Calculated properties

amorphous InGaZnO4 of low density (4.75 g/cm³) / r2SCAN meta-GGA (remark: a learned potential made the glass) / average Bader charge on In atoms: 1.93 e / average Bader charge on Ga atoms: 1.94 e / average Bader charge on Zn atoms: 1.31 e / average Bader charge on O atoms: -1.29 e
polar orthorhombic (Pca21) HfO2 with In on 6.25% of the cation sites and Ta on 6.25% of the cation sites, unstressed, disorder represented by a single Hf28In2Ta2O64 quasirandom cell / r²SCAN+rVV10 / Bader charge of In (average): 2.03 e / Bader charge of Hf (average): 2.73 e / Bader charge of Ta (average): 3.04 e / Bader charge of O (average): -1.35 e
P42/nmc-phase HfO2 whose cation sites are 6.25% In and whose O sites are 1.56% vacant, the vacancies compensating the dopant, epitaxially strained to the (111) plane of the polar phase at 0% biaxial strain, in its own lowest-energy orientation, single Hf30In2O63 SQS / r²SCAN+rVV10 (remark: the tetragonal cell is distorted, and is tetragonal only on average) / Bader charge of In (average): 2.00 e / Bader charge of Hf (average): 2.73 e / Bader charge of O (average): -1.37 e